Computed values

Task: estimate the r2SCAN result for a (001) slab of monoclinic silver sulfite [#14] (terminated by O over Ag).
Answer: tensile surface stress averaged over directions -0.6 N/m

Task: estimate the r²SCAN with HSE06 band edges result for a Si self-interstitial in pectolite (NaCa₂Si₃O₈(OH)).
Answer: transition level above valence band (0/-1) 4.81 eV, transition level below conduction band (0/-1) 1.95 eV, transition level above valence band (-1/-2) 6.11 eV and transition level below conduction band (-1/-2) 0.65 eV

Q: What does r²SCAN+rVV10 give for AgGaTe2 [I-42d]?
A: The formation energy is -0.30 eV per atom.
As measured, it has a formation enthalpy of -140.2 kJ/mol, or -0.3633 eV/atom.

Task: estimate the r²SCAN with HSE06 band edges result for Li on Zn's site in CuZn2AlS4 [I-42m] (in the growth that favours it most) (remark: further charges may be stable).
Answer: formation energy with Fermi level in mid gap -0.18 eV

Task: estimate the r2SCAN result for a (111) slab of cubic intermetallic Pd₂MnIn [#225] (terminated by a half-occupied layer of Mn over Pd).
Answer: surface energy 1.44 J/m²

Q: What does r2SCAN give for a neutral vacancy on the Sr sublattice in hexagonal strontium gallium nitride (Sr₃GaN₃) [#176] (Sr-rich)?
A: The change of net moment is 0.0 μB.

Task: estimate the r²SCAN+rVV10 with HSE06 band edges result for a vacancy on the As sublattice in rhombohedral CdAlAsSe [#160] (remark: further charges may be stable).
Answer: unpaired electrons (charge +3) 0.00, unpaired electrons (charge +1) 0.00, unpaired electrons (charge 0) 1, unpaired electrons (charge -1) 0.00 and unpaired electrons (charge -2) 1

Task: estimate the r²SCAN with HSE06 band edges result for Fe incorporated on the Ga sublattice in tetragonal Ga₂GeSe [#122] (in the growth that favours it most) (remark: further charges may be stable).
Answer: formation energy with Fermi level in mid gap 1.92 eV